Simulation summary

Formula  Space group  Case  Theory  Remark  Result
am-SiO2 with a surface F concentration of 4.1 at./nm²  -  Hf atom (bonded to 4 N, and to O of the surface) of intact adsorbed Hf(NEt2)4, adsorbed at an areal density of 0.69/nm²  r2SCAN ΔSCF on r2SCAN+rVV10 geometries  not checked against measurements; one small patch, and a learned potential made the glass; the surface is metastable, as it has a lower form; less sure for a transition metal in a compound  core-level Hf 4f7/2 binding-energy shift (relative to Hf bonded to 4 N in gaseous Hf(NEt2)4) 1.12 eV; initial-state part of the Hf 4f7/2 shift (relative to Hf bonded to 4 N in gaseous Hf(NEt2)4) 1.67 eV; final-state (screening) part of the Hf 4f7/2 shift (relative to Hf bonded to 4 N in gaseous Hf(NEt2)4) -0.55 eV
o-HfO2  Pca2_1  Ta–Si complex (Ta_Hf–Si_Hf), ground-state structure at each charge state q  r2SCAN  its two charges lie on unlike sites or axes; not checked against measurements  trap level Et − Ev (−1/−2) 4.42 eV; pressure coefficient of the (-1/-2) charge transition level with respect to the valence band edge 20 meV/GPa; pressure coefficient of EC − ε(-1/-2) -8 meV/GPa